Simulation summary

Q: What does detailed balance with unit sticking on r²SCAN+rVV10//rev-vdW-DF2 give for the CF4/Mo(110) adsorption system (remark: the same calculation in rev-vdW-DF2 missed its lab check on binding energies)?
A: The log10 k_des (s⁻¹) at 200 °C is 12.9, the log10 k_des (s⁻¹) at 300 °C is 13.1 and the log10 k_des (s⁻¹) at 400 °C is 13.2.